Simulation summary

When Rh5NiIn6 (P2/m) is calculated with r2SCAN+rVV10, the mean density of states in a window of roughly ±0.4 eV centred on EF is 0.395 states/eV per atom. We ran PET-OMAD-S (machine-learned potential) on K3RbAuBr2Cl (Pm) and found that its G_Hill is 7.54 GPa, its Hill-averaged Young's modulus is 19.29 GPa, its max. Γ phonon freq. (computed cell) is 137.1 cm^-1, its ΔH_mix relative to Rb4AuBr2Cl (P2/m) and K4AuBr2Cl (P2/m) is 1.403 meV per atom, its Poisson's ratio from the Hill-averaged bulk and shear moduli is 0.280 and its longitudinal sound velocity vl (polycrystalline) is 2.661 km/s. We ran LDA on the (1 0 0) face of Cd4ZnTe5 (I-4) (15.2 Å thick film) and found that its valence band maximum below the vacuum level is 5.26 eV. When a neutral Mo vacancy (site 2 of 2) in NbMo2Se2Te4 (P3m1) (36-atom cell) is calculated with rVV10 (remark: doubtful: the cells may differ in a second way, such as a distortion that only some of them made, so their differences needn't come from the stated change), the mean density of states in a window of roughly ±0.4 eV centred on EF is 0.597 states/eV per atom. We ran r2SCAN+SOC on a neutral Pt vacancy defect (VPt) (5-fold site) in CaPt2ZnSi (P4/nmm) (30-atom simulation cell, with respect to the elemental phases) and found that its formation energy is 2.39 eV. We ran PBEsol on Ga substituting for Pt (GaPt) in PtPd3 (P-6m2) (1 out of 9) and found that its substitution energy E_sub is -1.80 eV. When the (0 1 0) face of RbNbS3 (Cmc21) (18.2 Å thick film) is calculated with HSEsol, the theoretical minimum vertical band gap is 0.365 eV. We ran r²SCAN on a neutral N-on-P antisite (NP) in In3N2P (Cc) (calculated in a cell of 36 atoms) and found that its mean radial shift ⟨Δr⟩ of the defect's first neighbours (negative if inward) is -0.265 Å and its largest displacement of a host atom is 0.295 Å. We ran r2SCAN+SOC on Rh3Pt (P63/mmc) and found that its volume per atom is 14.2 Å³ per atom. We ran HSE06 on CoCu3Al6 (P3m1) and found that its mean density of states in a window of roughly ±0.4 eV centred on EF is 0.152 states/eV per atom. When Zr4AuAs (P4/mcc) is calculated with PBEsol, the lowest zone-centre optic mode frequency (negative when imaginary) is 74.34 cm^-1. When a neutral P vacancy defect (VP) in CsZn4P2As (P4/mmm) (calculated in a cell of 32 atoms) is calculated with r2SCAN+D3(BJ), the maximum atom-resolved spin moment is 0.070 μB. We ran PET-MAD-S 1.6 (machine-learned potential) on Nb2TiMoC4 (I-4m2) and found that its heat of formation is -0.61 eV per atom. When Fe6ZrGe4 (R-3m) is calculated with PBEsol (remark: not the ground state), the heat of formation is -0.29 eV per atom. We ran HISS on the (0 1 0) face of MgHg2S3 (Imm2) (6.1 Å thick film) and found that its theoretical minimum vertical band gap is 2.888 eV. When Ti4Fe3Pd (P4/mmm) is calculated with LDA, the mean density of states in a window of roughly ±0.4 eV centred on EF is 0.962 states/eV per atom, the spin polarization near EF is 13.52 % and the maximum atom-resolved spin moment is 0.545 μB.